Simulation summary

1. UNiGa5 in P4/mmm, neutral Ni-on-Ga antisite defect (Ni_Ga) (12-fold site), 28-atom cell: r2SCAN meta-GGA (remark: not the ground state; doubtful) net magnetic moment of the simulation cell (spin only) 9.676 μ_B
2. hafnium germanate in I41/a, Ba substitutional on Hf (Ba_Hf), 1 in 4: MS1 net magnetic moment of the simulation cell (spin only) 2 μ_B, largest atomic spin magnetic moment 0.275 μ_B
3. sulfur(VI) oxide in P21/c, Si substitutional on S (Si_S), 1 in 8: r2SCAN+D3(BJ) net magnetic moment of the simulation cell (spin only) 2 μ_B, largest atomic spin magnetic moment 0.757 μ_B
4. Sn2GeS2Se4 in C2/m, Bi substitutional on Sn (Bi_Sn), 1 in 6: r2SCAN+D3(BJ) (remark: doubtful) net magnetic moment of the simulation cell (spin only) 0.000 μ_B, largest atomic spin magnetic moment 0.000 μ_B
5. HfZr2S4Se2 in P-3m1, As substitutional on Se (As_Se), 1 in 8: HSE06+D3(BJ) (remark: doubtful) net magnetic moment of the simulation cell (spin only) 0.000 μ_B, largest atomic spin magnetic moment 0.000 μ_B
6. palmierite-type Ba3Nb2O8 in R-3m, Hf substituting for Nb, 1 in 4: DFT (PBEsol) net magnetic moment of the simulation cell (spin only) 1 μ_B, largest atomic spin magnetic moment 0.206 μ_B
7. Ba4CoTaO8 in Cmmm, Cs substituting for Ba (site 2 of 2), 1 in 12: PBE0 (remark: doubtful: the run may have ended in a false, metastable or unconverged electronic or spin state) net magnetic moment of the simulation cell (spin only) 7 μ_B, largest atomic spin magnetic moment 2.247 μ_B
8. Mg3CdZn3O7 in Cm, neutral Zn vacancy (V_Zn) (site 3 of 3), 28-atom cell: r2SCAN meta-GGA net magnetic moment of the simulation cell (spin only) 2 μ_B, largest atomic spin magnetic moment 0.536 μ_B
9. zinc cobaltite in I41/amd, Cd substitutional on Co (Cd_Co), 1 in 8: DFT (PBEsol) net magnetic moment of the simulation cell (spin only) 1.001 μ_B, largest atomic spin magnetic moment 0.209 μ_B
10. rhombohedral lanthanum gallium oxide in R-3c, Eu substitutional on La (Eu_La), 12.5% Eu: r2SCAN meta-GGA net magnetic moment of the simulation cell (spin only) 6 μ_B, largest atomic spin magnetic moment 6.123 μ_B
11. InGaAlAs3 in P3m1, neutral As vacancy (V_As) (next to 3 Al and 1 In), 24-atom cell: HSE06 hybrid DFT (remark: doubtful) net magnetic moment of the simulation cell (spin only) 0.500 μ_B, largest atomic spin magnetic moment 0.033 μ_B
12. Ag3CuF8 in R-3m, Cd substituting for Cu, 1 in 4: r2SCAN meta-GGA net magnetic moment of the simulation cell (spin only) 3 μ_B, largest atomic spin magnetic moment 1.077 μ_B